With r²SCAN, we obtain for the recoil ejection of Al from the surface of pristine Al(111) after an uptake of 10.9 O atoms nm⁻² (θ = 0° kick along the outward normal to Al, anchored by 9 Al-Al and 3 Al-O bonds, 0.68 Å below the highest atom, 0.83 nm² cell, 0 K) a mean d_Al-Al to the surface prior to the kick of 2.89 Å, an average Al-O bond length to the surface before the kick of 1.78 Å, an atoms-in-molecules (AIM) charge on the kicked Al before the impulse of 2.01 e, an average Bader charge on the bonded Al neighbours prior to recoil of 0.95 e and an average Bader charge on the bonded O neighbours prior to recoil of -1.71 e.